DFT results

| formula | case | functional | remark | adsorption energy prior to reaction (negative values indicate binding) [eV] | reaction energy from separated reactants to separated products [eV] | energy of reaction ΔEr at the most favourable site studied (reactants and products both separated) [eV] | ΔE_rxn from separated reactants to products still adsorbed on the surface [eV] | energy required to desorb the gaseous product [eV] |
|---|---|---|---|---|---|---|---|---|
| α-cristobalite SiO2(101) with NH2 at an areal density of 4.9 × 10¹⁴ cm⁻² | reaction N-H* + GaMe3 → N-GaMe2* + CH4 (first ligand exchange), slab area 1.63 nm² per cell | r²SCAN+rVV10 | not checked against measurements; the surface is metastable, as it has a lower form | -1.12 | -1.15 | -1.42 | -1.37 | 0.22 |
| Si(100)-2×1 fully terminated by H–Si–Si–H dimers | reaction Si-H* + BEt3 → Si-BEt2* + C2H6 (ligand exchange on a hydrogen-ended surface), slab area 1.18 nm² per cell | HSE06-D3(BJ)//r²SCAN+rVV10 | not checked against measurements | -0.57 | -0.41 | -0.47 | -0.62 | 0.22 |
| β-Si3N4(0001) terminated with 6.0 NH2 and 6.0 NH groups per nm² | reaction N-SiH(NH2)2* + NH3 → N-Si(NH2)3* + H2 (co-reactant's ligand exchange; following N-H* + SiH2Cl2 → N-SiH2Cl* + HCl and then N-SiH2Cl* + NH3 → N-SiH2(NH2)* + HCl and then N-SiH2(NH2)* + NH3 → N-SiH(NH2)2* + H2; the grafted Si is bonded to one NH of the surface), slab area 1.50 nm² per cell | r²SCAN+rVV10 | not checked against measurements | -0.39 | -0.50 | -0.56 | -0.57 | 0.08 |